Relaxed structures from a DFT study of the reaction O-H* + Cr(acac)3 → O-Cr(acac)2* + Hacac (first ligand exchange) on α-cristobalite SiO2(101) with 4.9 single silanols per nm²

They can include metastable forms and reference structures, such as a clean host or a free molecule. Learned potentials proposed many of the starting structures, and made any amorphous part.

A slab (C15CrH37O70Si32, net moment 3 μB), relaxed in r2SCAN+rVV10 with the first 40 atoms held:
155
Lattice="12.8567 0 0 -2.0524 12.6918 0 0 0 27.5" pbc="T T F"
H 7.08 2.814 6
H 3.353 5.987 6
H -0.375 9.16 6
H 8.755 12.333 6
H 1.73 0.184 6.474
H 10.859 3.357 6.474
H 7.132 6.53 6.474
H 3.405 9.703 6.474
O 5.86 1.102 7.332
O 2.133 4.275 7.332
O 11.262 7.448 7.332
O 7.535 10.621 7.332
Si 6.589 2.542 7.355
Si 2.862 5.715 7.355
Si -0.866 8.888 7.355
Si 8.264 12.061 7.355
Si 2.254 0.295 7.843
O 9.267 0.518 7.773
Si 11.383 3.467 7.843
O 5.539 3.691 7.773
Si 7.656 6.64 7.843
O 1.812 6.864 7.773
Si 3.929 9.813 7.843
O 10.941 10.037 7.773
O 0 2.816 7.898
O 9.129 5.989 7.898
O 5.402 9.162 7.898
O 1.675 12.335 7.898
Si 5.232 0.017 8.345
O 2.383 1.84 8.29
Si 1.505 3.19 8.345
O 11.512 5.013 8.29
Si 10.634 6.363 8.345
O 7.785 8.186 8.29
Si 6.907 9.536 8.345
O 4.058 11.358 8.29
O 7.806 2.577 8.414
O 4.078 5.75 8.414
O 0.351 8.923 8.414
O 9.481 12.096 8.414
Si 9.107 1.72 8.848
Si 1.65 8.066 8.85
Si 10.778 11.239 8.848
O 10.407 2.677 8.864
Si 5.376 4.892 8.856
O 6.681 5.845 8.865
O 2.954 9.018 8.865
O -0.773 12.19 8.865
O 5.25 0.64 9.835
O 1.56 3.847 9.814
O 10.644 6.986 9.835
O 6.939 10.162 9.83
O 8.929 1.132 10.341
O 1.443 7.493 10.347
O 10.55 10.675 10.342
O 5.173 4.327 10.358
O 0.16 2.106 11.165
Si 0.906 3.542 11.249
Si 4.645 0.353 11.303
O 9.231 5.319 11.292
Si 10.019 6.735 11.3
O 5.541 8.464 11.268
Si 6.32 9.887 11.289
O 1.842 11.613 11.279
O -0.146 4.71 11.612
O 3.6 1.525 11.688
O 9.019 7.941 11.679
O 5.281 11.063 11.66
Si -1.745 10.849 11.849
Si 9.444 1.326 11.863
Si 5.671 4.485 11.892
Si 1.956 7.645 11.871
O 3.439 7.036 12.045
O -0.28 10.195 11.962
O 10.93 0.731 12.07
O 7.145 3.857 12.079
Si 12.475 1.099 12.319
O 9.536 2.887 12.263
O 5.787 6.035 12.336
O 2.066 9.191 12.337
O -1.6 12.409 12.263
O 5.841 0.4 12.391
O 2.061 3.552 12.378
Si 8.679 4.252 12.383
O 11.209 6.725 12.396
Si 4.972 7.425 12.378
O 7.49 9.914 12.398
Si 1.235 10.582 12.376
O 8.433 0.511 12.819
Si 3.364 2.684 12.791
O 4.647 3.671 12.849
Si -0.345 5.841 12.756
O 0.941 6.822 12.828
Si 8.826 9.094 12.808
O 10.099 10.087 12.849
Si 5.096 12.214 12.782
O -0.176 1.844 13.761
O 1.309 11.295 13.819
O 8.785 4.869 13.882
O 5.209 8.042 13.866
H 5.032 8.977 14.032
H 0.735 1.841 14.093
O 2.967 2.062 14.239
H 6.301 2.125 14.197
H -0.447 4.181 14.237
O -0.645 5.124 14.185
H 9.662 5.12 14.195
O 4.886 11.473 14.205
O 8.673 8.479 14.298
H 7.867 7.98 14.462
H 3.372 1.259 14.59
H 2.281 8.398 14.578
H 1.733 10.887 14.602
H -0.945 12.235 14.836
H 4.409 11.985 14.889
H 7.774 1.689 15.048
C 6.827 2.23 15.147
H 7.045 3.28 15.323
H 3.14 7.254 15.635
C 2.517 8.143 15.609
C -1.291 12.251 15.872
O 5.601 0.421 16.038
H 10.687 11.617 15.967
H 0.491 0.589 16.112
H 1.562 7.934 16.102
O 2.569 10.447 16.08
C 6.031 1.617 16.25
C 3.145 9.313 16.289
O 0.913 12.494 16.631
C -0.164 11.817 16.75
H 4.728 8.173 17.114
C 4.269 9.151 17.09
C 5.812 2.338 17.421
Cr 2.641 11.951 17.354
H 6.197 3.346 17.458
H -1.308 10.262 17.639
C -0.341 10.744 17.631
C 4.895 10.192 17.797
H 6.985 10.505 17.831
O 4.416 11.358 17.946
H 6.511 8.909 18.433
C 6.239 9.962 18.417
C 5.146 1.853 18.553
C 0.614 10.308 18.553
O 1.802 10.761 18.645
O 4.663 0.684 18.671
H 0.972 8.408 19.432
H -0.749 8.869 19.418
H 6.255 10.374 19.425
C 0.268 9.235 19.541
H 5.427 3.715 19.617
C 4.964 2.74 19.748
H 3.896 2.866 19.936
H 5.386 2.246 20.626
H 0.394 9.628 20.552

A slab (C15CrH37O70Si32, net moment 3 μB), relaxed in r2SCAN+rVV10 with the first 40 atoms held:
155
Lattice="12.8567 0 0 -2.0524 12.6918 0 0 0 27.5" pbc="T T F"
H 7.08 2.814 6
H 3.353 5.987 6
H -0.375 9.16 6
H 8.755 12.333 6
H 1.73 0.184 6.474
H 10.859 3.357 6.474
H 7.132 6.53 6.474
H 3.405 9.703 6.474
O 5.86 1.102 7.332
O 2.133 4.275 7.332
O 11.262 7.448 7.332
O 7.535 10.621 7.332
Si 6.589 2.542 7.355
Si 2.862 5.715 7.355
Si -0.866 8.888 7.355
Si 8.264 12.061 7.355
Si 2.254 0.295 7.843
O 9.267 0.518 7.773
Si 11.383 3.467 7.843
O 5.539 3.691 7.773
Si 7.656 6.64 7.843
O 1.812 6.864 7.773
Si 3.929 9.813 7.843
O 10.941 10.037 7.773
O 0 2.816 7.898
O 9.129 5.989 7.898
O 5.402 9.162 7.898
O 1.675 12.335 7.898
Si 5.232 0.017 8.345
O 2.383 1.84 8.29
Si 1.505 3.19 8.345
O 11.512 5.013 8.29
Si 10.634 6.363 8.345
O 7.785 8.186 8.29
Si 6.907 9.536 8.345
O 4.058 11.358 8.29
O 7.806 2.577 8.414
O 4.078 5.75 8.414
O 0.351 8.923 8.414
O 9.481 12.096 8.414
Si 9.107 1.72 8.848
Si 1.65 8.066 8.85
Si 10.778 11.239 8.848
O 10.407 2.677 8.864
Si 5.376 4.892 8.856
O 6.681 5.845 8.865
O 2.954 9.018 8.865
O -0.773 12.19 8.865
O 5.249 0.64 9.835
O 1.56 3.849 9.813
O 10.645 6.986 9.835
O 6.939 10.162 9.83
O 8.928 1.132 10.341
O 1.444 7.492 10.346
O 10.551 10.675 10.342
O 5.173 4.327 10.359
O 0.162 2.105 11.161
Si 0.906 3.542 11.248
Si 4.646 0.352 11.304
O 9.232 5.319 11.293
Si 10.02 6.735 11.3
O 5.541 8.462 11.267
Si 6.32 9.886 11.289
O 1.843 11.612 11.28
O -0.147 4.708 11.613
O 3.601 1.523 11.69
O 9.02 7.941 11.678
O 5.281 11.061 11.661
Si -1.745 10.849 11.849
Si 9.444 1.326 11.863
Si 5.672 4.484 11.892
Si 1.956 7.643 11.872
O 3.44 7.036 12.046
O -0.279 10.196 11.963
O 10.93 0.732 12.067
O 7.145 3.856 12.078
Si 12.475 1.1 12.316
O 9.536 2.886 12.263
O 5.787 6.034 12.337
O 2.066 9.189 12.336
O -1.601 12.409 12.264
O 5.842 0.399 12.391
O 2.062 3.552 12.376
Si 8.679 4.251 12.383
O 11.21 6.726 12.396
Si 4.973 7.425 12.378
O 7.49 9.913 12.398
Si 1.236 10.58 12.377
O 8.433 0.51 12.819
Si 3.364 2.684 12.792
O 4.648 3.67 12.849
Si -0.345 5.84 12.756
O 0.942 6.82 12.828
Si 8.826 9.093 12.808
O 10.099 10.087 12.849
Si 5.097 12.212 12.783
O -0.177 1.849 13.756
O 1.311 11.292 13.821
O 8.783 4.868 13.882
O 5.212 8.044 13.865
H 5.04 8.981 14.027
H 0.734 1.849 14.088
O 2.963 2.065 14.24
H 6.311 2.113 14.188
H -0.451 4.18 14.235
O -0.645 5.123 14.185
H 9.658 5.125 14.195
O 4.887 11.471 14.205
O 8.673 8.477 14.297
H 7.859 7.991 14.464
H 3.365 1.263 14.596
H 2.367 8.402 14.564
H 1.737 10.886 14.603
H -0.941 12.244 14.818
H 4.416 11.985 14.893
H 7.774 1.698 15.064
C 6.822 2.232 15.144
H 7.029 3.287 15.31
C 2.532 8.156 15.611
H 3.136 7.255 15.684
H 10.684 11.638 15.948
C -1.291 12.268 15.852
O 5.608 0.42 16.045
H 1.545 7.972 16.046
H 0.494 0.608 16.086
O 2.572 10.457 16.091
C 6.015 1.627 16.243
C 3.144 9.323 16.311
O 0.912 12.507 16.618
C -0.168 11.834 16.736
C 4.249 9.159 17.137
H 4.703 8.179 17.174
C 5.762 2.365 17.396
H 6.128 3.381 17.421
Cr 2.632 11.964 17.36
H -1.323 10.288 17.627
C -0.354 10.767 17.622
C 4.865 10.199 17.855
H 6.94 10.572 18.025
O 4.393 11.37 17.984
C 5.093 1.886 18.529
H 6.49 8.917 18.476
C 6.185 9.959 18.522
C 0.594 10.332 18.552
O 4.635 0.709 18.663
O 1.781 10.782 18.651
H 0.94 8.433 19.438
H -0.78 8.899 19.412
C 0.237 9.262 19.541
H 5.329 3.771 19.565
H 6.133 10.291 19.56
C 4.881 2.79 19.707
H 3.809 2.902 19.878
H 5.298 2.319 20.598
H 0.358 9.657 20.552

A slab (C15CrH37O70Si32, net moment 3 μB), relaxed in r2SCAN+rVV10 with the first 40 atoms held:
155
Lattice="12.8567 0 0 -2.0524 12.6918 0 0 0 27.5" pbc="T T F"
H 7.08 2.814 6
H 3.353 5.987 6
H -0.375 9.16 6
H 8.755 12.333 6
H 1.73 0.184 6.474
H 10.859 3.357 6.474
H 7.132 6.53 6.474
H 3.405 9.703 6.474
O 5.86 1.102 7.332
O 2.133 4.275 7.332
O 11.262 7.448 7.332
O 7.535 10.621 7.332
Si 6.589 2.542 7.355
Si 2.862 5.715 7.355
Si -0.866 8.888 7.355
Si 8.264 12.061 7.355
Si 2.254 0.294 7.843
O 9.266 0.518 7.774
Si 11.383 3.467 7.843
O 5.539 3.691 7.774
Si 7.656 6.64 7.843
O 1.812 6.864 7.774
Si 3.929 9.813 7.843
O 10.942 10.037 7.774
O 0 2.816 7.898
O 9.129 5.989 7.898
O 5.402 9.162 7.898
O 1.675 12.335 7.898
Si 5.232 0.017 8.345
O 2.383 1.84 8.29
Si 1.505 3.19 8.345
O 11.512 5.013 8.29
Si 10.634 6.363 8.345
O 7.785 8.186 8.29
Si 6.907 9.536 8.345
O 4.058 11.358 8.29
O 7.806 2.577 8.414
O 4.078 5.75 8.414
O 0.351 8.923 8.414
O 9.48 12.096 8.414
Si 9.107 1.719 8.849
Si 10.777 11.239 8.848
O 10.408 2.676 8.864
Si 5.376 4.892 8.856
O 6.681 5.845 8.865
Si 1.649 8.066 8.85
O 2.954 9.018 8.866
O -0.773 12.19 8.865
O 5.25 0.64 9.835
O 1.561 3.848 9.814
O 10.645 6.987 9.835
O 6.94 10.162 9.83
O 8.929 1.132 10.342
O 1.441 7.493 10.347
O 10.55 10.675 10.342
O 5.174 4.328 10.36
O 0.167 2.103 11.163
Si 0.909 3.54 11.249
Si 4.649 0.351 11.304
O 9.239 5.315 11.292
Si 10.023 6.733 11.301
O 5.547 8.46 11.267
Si 6.323 9.884 11.289
O 1.848 11.61 11.282
O -0.144 4.705 11.615
O 3.603 1.521 11.692
O 9.02 7.936 11.682
O 5.282 11.058 11.662
Si -1.743 10.847 11.848
Si 9.447 1.323 11.863
Si 5.674 4.484 11.893
Si 1.958 7.642 11.871
O 3.441 7.034 12.038
O -0.276 10.193 11.957
O 10.934 0.73 12.065
O 7.149 3.857 12.078
Si 12.479 1.097 12.317
O 9.537 2.883 12.267
O 5.788 6.033 12.34
O 2.068 9.187 12.339
O -1.597 12.406 12.264
O 5.847 0.4 12.39
O 2.066 3.551 12.377
Si 8.683 4.249 12.383
O 11.215 6.726 12.394
Si 4.973 7.424 12.377
O 7.494 9.912 12.397
Si 1.237 10.578 12.377
O 8.439 0.503 12.819
Si 3.367 2.683 12.793
O 4.652 3.667 12.85
Si -0.342 5.839 12.756
O 0.946 6.817 12.828
Si 8.829 9.091 12.809
O 10.103 10.083 12.848
Si 5.099 12.21 12.783
O -0.174 1.843 13.758
O 1.305 11.289 13.821
O 8.789 4.869 13.881
O 5.204 8.045 13.864
H 5.032 8.981 14.026
H 0.736 1.84 14.091
O 2.967 2.065 14.242
H 6.313 2.144 14.21
H -0.445 4.182 14.241
O -0.647 5.124 14.186
H 9.667 5.116 14.195
O 4.886 11.47 14.205
O 8.678 8.479 14.3
H 7.877 7.971 14.464
H 3.375 1.266 14.6
H 2.317 8.398 14.576
H 1.735 10.885 14.603
H -0.949 12.229 14.833
H 4.41 11.981 14.89
H 7.783 1.65 15.032
C 6.856 2.217 15.154
H 7.107 3.258 15.342
C 2.522 8.147 15.615
H 3.136 7.253 15.662
C -1.29 12.265 15.87
O 5.607 0.422 16.041
H 10.679 11.646 15.979
H 0.509 0.611 16.098
H 1.552 7.951 16.083
O 2.573 10.451 16.085
C 6.054 1.612 16.257
C 3.144 9.316 16.302
O 0.914 12.501 16.629
C -0.165 11.827 16.748
C 4.257 9.151 17.118
H 4.709 8.171 17.152
C 5.847 2.332 17.43
Cr 2.64 11.959 17.357
H 6.249 3.333 17.471
H -1.312 10.272 17.634
C -0.345 10.754 17.628
C 4.878 10.191 17.831
H 6.96 10.542 17.959
O 4.408 11.362 17.964
H 6.497 8.904 18.457
C 6.205 9.951 18.484
C 5.166 1.856 18.558
C 0.609 10.316 18.551
O 1.794 10.771 18.647
O 4.663 0.696 18.67
H 0.955 8.402 19.401
H -0.76 8.883 19.417
C 0.262 9.236 19.531
H 6.174 10.309 19.514
H 5.49 3.705 19.633
C 4.991 2.746 19.752
H 3.925 2.91 19.917
H 0.409 9.615 20.544
H 5.376 2.236 20.637

A slab (H16O64Si32), relaxed in r2SCAN+rVV10 with the first 40 atoms held:
112
Lattice="12.8567 0 0 -2.0524 12.6918 0 0 0 27.5" pbc="T T F"
H 7.08 2.814 6
H 3.353 5.987 6
H -0.375 9.16 6
H 8.755 12.333 6
H 1.73 0.184 6.474
H 10.859 3.357 6.474
H 7.132 6.53 6.474
H 3.405 9.703 6.474
O 5.86 1.102 7.332
O 2.133 4.275 7.332
O 11.262 7.448 7.332
O 7.535 10.621 7.332
Si 6.589 2.542 7.355
Si 2.862 5.715 7.355
Si -0.866 8.888 7.355
Si 8.264 12.061 7.355
Si 2.254 0.294 7.843
O 9.266 0.518 7.774
Si 11.383 3.467 7.843
O 5.539 3.691 7.774
Si 7.656 6.64 7.843
O 1.812 6.864 7.774
Si 3.929 9.813 7.843
O 10.942 10.037 7.774
O 0 2.816 7.898
O 9.129 5.989 7.898
O 5.402 9.162 7.898
O 1.675 12.335 7.898
Si 5.232 0.017 8.345
O 2.383 1.84 8.29
Si 1.505 3.19 8.345
O 11.512 5.013 8.29
Si 10.634 6.363 8.345
O 7.785 8.186 8.29
Si 6.907 9.536 8.345
O 4.058 11.358 8.29
O 7.806 2.577 8.414
O 4.078 5.75 8.414
O 0.351 8.923 8.414
O 9.48 12.096 8.414
Si 10.779 11.239 8.847
Si 9.107 1.719 8.855
O 10.408 2.674 8.863
Si 5.377 4.893 8.854
O 6.68 5.847 8.864
Si 1.648 8.065 8.851
O 2.952 9.02 8.866
O -0.772 12.191 8.865
O 5.253 0.635 9.837
O 1.543 3.843 9.817
O 10.639 7.006 9.825
O 6.942 10.162 9.829
O 1.428 7.495 10.346
O 10.577 10.666 10.341
O 8.931 1.142 10.354
O 5.179 4.327 10.354
O 0.118 2.15 11.212
Si 4.623 0.41 11.299
Si 0.874 3.58 11.255
O 9.215 5.353 11.276
Si 9.995 6.772 11.285
O 5.455 8.545 11.281
Si 6.288 9.935 11.282
O 1.799 11.677 11.33
O 3.6 1.612 11.633
O -0.161 4.767 11.597
O 8.988 7.981 11.641
O 5.294 11.171 11.595
Si 9.431 1.361 11.882
Si 5.675 4.533 11.884
Si 1.937 7.655 11.874
Si 11.081 10.869 11.863
O 3.412 7.035 12.039
O 10.907 0.75 12.111
O 7.142 3.901 12.093
O -0.311 10.212 12.061
O 9.534 2.926 12.249
O -1.616 12.432 12.244
O 5.789 6.095 12.277
O 2.055 9.215 12.301
O 5.793 0.437 12.416
Si 12.455 1.117 12.355
O 2.034 3.605 12.383
Si 8.679 4.292 12.385
O 11.184 6.782 12.382
Si 4.936 7.461 12.373
O 7.439 9.926 12.413
Si 1.221 10.593 12.376
Si -0.381 5.888 12.749
O 8.4 0.572 12.848
Si 3.358 2.759 12.754
O 4.63 3.747 12.841
O 0.909 6.864 12.839
Si 8.785 9.106 12.799
O 10.04 10.126 12.84
Si 5.078 12.275 12.76
O -0.177 1.809 13.815
O 8.809 4.926 13.871
O 5.149 8.044 13.873
O 1.424 11.281 13.854
H 5.076 8.991 14.032
H 0.731 1.793 14.148
O 2.991 2.065 14.184
H 9.697 5.087 14.212
O -0.724 5.167 14.165
O 4.851 11.506 14.179
H -0.429 4.258 14.287
O 8.677 8.462 14.274
H 3.487 1.28 14.431
H 7.994 7.805 14.43
H 3.945 11.523 14.5
H 1.007 10.827 14.591

A slab (C10CrH29O68Si32, net moment 3 μB), relaxed in r2SCAN+rVV10 with the first 40 atoms held:
140
Lattice="12.8567 0 0 -2.0524 12.6918 0 0 0 27.5" pbc="T T F"
H 7.08 2.814 6
H 3.353 5.987 6
H -0.375 9.16 6
H 8.755 12.333 6
H 1.73 0.184 6.474
H 10.859 3.357 6.474
H 7.132 6.53 6.474
H 3.405 9.703 6.474
O 5.86 1.102 7.332
O 2.133 4.275 7.332
O 11.262 7.448 7.332
O 7.535 10.621 7.332
Si 6.589 2.542 7.355
Si 2.862 5.715 7.355
Si -0.866 8.888 7.355
Si 8.264 12.061 7.355
Si 2.254 0.295 7.843
O 9.267 0.518 7.773
Si 11.383 3.467 7.843
O 5.539 3.691 7.773
Si 7.656 6.64 7.843
O 1.812 6.864 7.773
Si 3.929 9.813 7.843
O 10.941 10.037 7.773
O 0 2.816 7.898
O 9.129 5.989 7.898
O 5.402 9.162 7.898
O 1.675 12.335 7.898
Si 5.232 0.017 8.345
O 2.383 1.84 8.29
Si 1.505 3.19 8.345
O 11.512 5.013 8.29
Si 10.634 6.363 8.345
O 7.785 8.186 8.29
Si 6.907 9.536 8.345
O 4.058 11.358 8.29
O 7.806 2.577 8.414
O 4.078 5.75 8.414
O 0.351 8.923 8.414
O 9.481 12.096 8.414
Si 5.379 4.894 8.848
Si 9.104 1.717 8.859
O 10.405 2.675 8.865
O 6.681 5.849 8.864
Si 1.652 8.066 8.851
O 2.955 9.02 8.861
Si 10.782 11.237 8.856
O -0.779 12.199 8.861
O 5.227 0.682 9.814
O 1.508 3.829 9.824
O 10.643 6.986 9.834
O 6.943 10.195 9.814
O 5.195 4.325 10.348
O 1.473 7.482 10.345
O 8.914 1.148 10.367
O 10.603 10.655 10.352
O -0.011 2.21 11.247
O 5.451 8.535 11.186
Si 6.248 9.943 11.238
O 1.677 11.74 11.2
Si 4.527 0.449 11.253
Si 0.807 3.609 11.255
O 9.161 5.35 11.272
Si 9.959 6.763 11.271
O 3.553 1.691 11.601
O -0.19 4.844 11.567
O 8.95 7.984 11.588
O 5.217 11.143 11.562
Si 9.35 1.349 11.917
Si 5.623 4.569 11.888
Si 1.916 7.762 11.879
Si 11.074 10.888 11.891
O 10.823 0.769 12.207
O 7.082 3.951 12.204
O 5.76 6.138 12.241
O 3.386 7.15 12.18
O 2.034 9.324 12.208
O -0.322 10.298 12.182
O -1.709 12.465 12.23
O 9.433 2.916 12.3
O 5.726 0.466 12.352
Si 12.381 1.147 12.39
O 1.947 3.626 12.398
Si 8.637 4.313 12.409
O 11.105 6.787 12.416
Si 4.941 7.523 12.352
O 7.393 9.965 12.381
Si 1.235 10.729 12.421
Si -0.399 5.953 12.73
Si 8.728 9.115 12.73
Si 4.953 12.259 12.696
Si 3.289 2.794 12.762
O 4.54 3.828 12.826
O 0.849 6.974 12.817
O 9.992 10.113 12.827
O 8.293 0.535 12.854
O 5.235 8.242 13.789
O 1.585 11.438 13.784
O -0.197 1.813 13.854
O 8.885 4.99 13.876
H 6.153 8.198 14.096
H 4.873 10.501 14.119
O 4.577 11.428 14.091
H 0.721 1.759 14.161
O 2.959 2.127 14.193
H 9.802 4.97 14.182
O -0.69 5.212 14.157
O 8.377 8.388 14.151
H -0.324 4.328 14.271
H 8.739 7.505 14.289
H 3.631 1.53 14.595
H 6.23 2.973 14.58
H 2.893 7.011 14.793
O 4.966 0.707 15.33
O 2.851 9.488 15.282
Cr 2.757 11.419 15.29
C 5.909 2.852 15.618
H 1.367 6.625 15.637
H 4.908 3.282 15.686
C 2.263 7.241 15.65
C 1.936 8.702 15.684
C 5.867 1.394 15.941
C 0.705 9.127 16.203
H 6.594 3.395 16.264
H -0.033 8.371 16.431
H -1.459 11.409 16.432
O 1.221 11.435 16.428
H 2.836 7.005 16.552
C 0.419 10.447 16.552
C 6.783 0.866 16.846
O 3.99 11.311 16.819
C -0.91 10.795 17.15
H 7.493 1.548 17.292
C 4.751 12.221 17.267
H -1.501 9.913 17.386
H 6.302 10.948 17.966
H -0.763 11.399 18.046
C 5.713 11.79 18.334
H 6.376 12.594 18.646
H 5.147 11.431 19.196

A slab (C10CrH29O68Si32, net moment 3 μB), relaxed in r2SCAN+rVV10 with the first 40 atoms held:
140
Lattice="12.8567 0 0 -2.0524 12.6918 0 0 0 27.5" pbc="T T F"
H 7.08 2.814 6
H 3.353 5.987 6
H -0.375 9.16 6
H 8.755 12.333 6
H 1.73 0.184 6.474
H 10.859 3.357 6.474
H 7.132 6.53 6.474
H 3.405 9.703 6.474
O 5.86 1.102 7.332
O 2.133 4.275 7.332
O 11.262 7.448 7.332
O 7.535 10.621 7.332
Si 6.589 2.542 7.355
Si 2.862 5.715 7.355
Si -0.866 8.888 7.355
Si 8.264 12.061 7.355
Si 2.254 0.295 7.843
O 9.267 0.518 7.773
Si 11.383 3.467 7.843
O 5.539 3.691 7.773
Si 7.656 6.64 7.843
O 1.812 6.864 7.773
Si 3.929 9.813 7.843
O 10.941 10.037 7.773
O 0 2.816 7.898
O 9.129 5.989 7.898
O 5.402 9.162 7.898
O 1.675 12.335 7.898
Si 5.232 0.017 8.345
O 2.383 1.84 8.29
Si 1.505 3.19 8.345
O 11.512 5.013 8.29
Si 10.634 6.363 8.345
O 7.785 8.186 8.29
Si 6.907 9.536 8.345
O 4.058 11.358 8.29
O 7.806 2.577 8.414
O 4.078 5.75 8.414
O 0.351 8.923 8.414
O 9.481 12.096 8.414
Si 1.648 8.065 8.843
Si 9.105 1.718 8.854
O 10.406 2.676 8.865
Si 5.377 4.894 8.852
O 6.682 5.846 8.864
O 2.955 9.015 8.864
Si 10.784 11.238 8.854
O -0.778 12.201 8.86
O 5.248 0.676 9.817
O 1.528 3.835 9.821
O 10.625 6.981 9.84
O 6.95 10.159 9.831
O 1.419 7.46 10.319
O 8.925 1.139 10.357
O 5.176 4.344 10.357
O 10.628 10.66 10.353
O 0.032 2.187 11.217
O 1.742 11.69 11.192
Si 4.563 0.413 11.255
Si 0.84 3.591 11.253
O 9.166 5.359 11.313
Si 9.971 6.767 11.299
O 5.494 8.493 11.252
Si 6.288 9.902 11.273
O 3.572 1.634 11.616
O -0.169 4.805 11.587
O 8.981 7.995 11.649
O 5.259 11.116 11.578
Si 1.919 7.699 11.835
Si 9.395 1.351 11.894
Si 5.633 4.547 11.896
Si -1.729 10.892 11.882
O 3.381 7.04 12.047
O 7.09 3.898 12.145
O 10.866 0.757 12.169
O 2.083 9.255 12.184
O -0.27 10.282 12.159
O -1.641 12.469 12.227
O 9.469 2.915 12.275
O 5.765 6.104 12.311
O 5.759 0.43 12.361
Si 12.421 1.137 12.366
O 1.981 3.588 12.397
Si 8.63 4.29 12.412
O 11.14 6.761 12.417
Si 4.904 7.471 12.371
O 7.43 9.942 12.418
Si 1.296 10.666 12.396
Si -0.377 5.919 12.744
Si 5.013 12.259 12.682
O 8.347 0.535 12.839
Si 3.315 2.748 12.766
O 4.57 3.772 12.837
O 0.875 6.94 12.815
Si 8.796 9.138 12.791
O 10.049 10.15 12.834
O -0.181 1.821 13.828
O 5.09 8.161 13.828
O 1.676 11.338 13.774
O 8.767 4.903 13.91
H 0.733 1.773 14.146
O 4.678 11.477 14.119
O 2.978 2.073 14.197
H -0.398 4.255 14.236
H 9.65 5.15 14.207
O -0.622 5.192 14.183
H 4.314 8.516 14.311
O 8.672 8.507 14.278
H 7.932 7.912 14.43
H 5.31 10.788 14.366
H 3.618 1.434 14.577
H 2.907 6.754 14.616
H 6.171 2.852 14.656
O 2.991 9.294 15.189
Cr 2.855 11.269 15.262
O 4.969 0.551 15.376
C 2.383 7.031 15.53
H 1.49 6.418 15.627
C 2.056 8.491 15.56
C 5.866 2.709 15.696
H 4.858 3.119 15.781
C 5.857 1.245 15.995
C 0.814 8.905 16.035
H 0.068 8.141 16.202
H -1.377 11.128 16.158
H 6.55 3.255 16.34
H 3.055 6.821 16.368
C 0.5 10.214 16.418
O 1.312 11.197 16.391
O 4.105 11.136 16.774
C 6.792 0.721 16.887
C -0.871 10.534 16.925
H -1.462 9.643 17.119
C 4.821 12.068 17.261
H 7.479 1.415 17.35
H -0.806 11.152 17.821
H 6.312 10.743 18.003
C 5.79 11.645 18.324
H 6.509 12.425 18.564
H 5.232 11.388 19.227
